Formula, Space group, Case, Method, Remark, Result
Li₂TaNbO₆, "C2, no. 5", -, PBE, without LO-TO splitting, highest-frequency Γ mode without LO–TO splitting 748 cm-1
InAlSb₂, "R3m, no. 160", +0.75% (0001) biaxial strain, HSE06@PBE, -, computed VBM–CBM gap 1.0 eV